| compound | symmetry | system | theory | distance from Cu to its nearest atom (in the bulk, charge +1) [Å] | Löwdin charge of Cu (in the bulk, charge +1) [e] |
|---|---|---|---|---|---|
| zinc(II) oxide | P63mc, hexagonal | interstitial Cu at the threading mixed (a+c) dislocation, b = (1/3)⟨11-23⟩, u = [0001], gliding on (1-100), lowest-energy core of those found, linear defect density 1/(10.4 Å) | r²SCAN | 1.80 | 0.62 |